{"formula": "layered hexagonal (held flat) Al0.67Sc0.33N with Mg on 2.08% of the cation sites and O on 2.08% of the anion sites", "case": "stress-free, one quasi-random Al31Sc16MgN47O cell", "xc": "HSE06 on r²SCAN+rVV10 geometries", "remark": "this method missed its lab check", "computed band gap (counting any defect levels) [eV]": 2.9}
{"formula": "pristine Ru(0001)", "case": "reaction HfCl4 → HfCl3* + Cl* at a full inhibitor layer of benzotriazole (bound by benzotriazole → C6H5N3*; 1.9 per nm²), slab cell with a surface area of 1.57 nm²", "xc": "r²SCAN+rVV10", "reacting Hf-Cl distance at the transition state [Å]": 3.31, "reacting Cl-Ru distance at the transition state [Å]": 2.42}